DFT results

When the (20-21) surface plane of hexagonal Ti3GeN2 [#194] is calculated with r2SCAN, the γ_surf is 1.68 J/m^2. When the (21-31) surface plane of rhombohedral ordered In1.5Ga0.5O3 [#148] is calculated with r2SCAN (remark: may be polar), the γ_surf is 1.25 J/m^2. When the (112) surface of Ni2CuIn [I4/mmm] (no spin) is calculated with r2SCAN, the γ_surf is 1.45 J/m^2. We ran r2SCAN on the (01-12) surface plane of trigonal CeCuAsH [#164] and found that its γ_surf is 0.88 J/m^2. We ran r2SCAN on the (10-10) surface plane of rhombohedral Si5O(PO4)6 [#148] (remark: perhaps lowered by a distortion) and found that its γ_surf is 1.28 J/m^2. We ran r2SCAN on the (110) surface of LaPt2Ge2 [P21/c] and found that its γ_surf is 1.24 J/m^2. When the (100) surface of Mn6Co5Ge [Imm2] is calculated with r2SCAN, the γ_surf is 2.19 J/m^2. When the (100) surface plane of orthorhombic YPtGe [#62] is calculated with r2SCAN, the γ_surf is 1.53 J/m^2. When the (10-13) surface plane of hexagonal YRh2Si [#194] is calculated with r2SCAN+rVV10, the γ_surf is 2.06 J/m^2. We ran r2SCAN on the (011) surface plane of orthorhombic Li3BiSiO5 [#33] (remark: may be polar) and found that its γ_surf is 0.57 J/m^2. When the (100) surface plane of monoclinic Mg2O(SO4) [#12] is calculated with r2SCAN, the γ_surf is 0.53 J/m^2. We ran r2SCAN+rVV10 on the (012) surface of realgar (As4S4) [P21/c] and found that its γ_surf is 0.18 J/m^2.